Computed values

Cu (space group Fm-3m), N-N pair (interstitial N), 108-site supercell, 2.74 Å apart, sharing 2 host neighbours, each N beside 6 Cu
functional: r2SCAN
change in the relaxation volume on pairing: -0.1 Å³
largest displacement of a host atom: 0.18 Å
Bader charge of N: -1.19 e
shortest N-Cu distance: 1.89 Å